First-principles data

[an optimally tuned hybrid (PBE-based)] Li3AgCr2O8 [P-4]: tuned percentage of short-range HF exchange = 38.5 %, quadratic spread of the Wannier function used to tune the functional = 0.82 Å²
[an optimally tuned hybrid (PBE-based)] MgZrN2 [I41/amd]: tuned percentage of short-range HF exchange = 16.6 %, quadratic spread of the Wannier function used to tune the functional = 1.98 Å²
[an optimally tuned hybrid (PBE-based)] stibiotantalite (TaSbO4): tuned percentage of short-range HF exchange = 23.4 %, quadratic spread of the Wannier function used to tune the functional = 1.11 Å²
[an optimally tuned hybrid (PBE-based)] rutile GeO2 [P42/mnm]: tuned percentage of short-range HF exchange = 26.6 %, quadratic spread of the Wannier function used to tune the functional = 0.78 Å²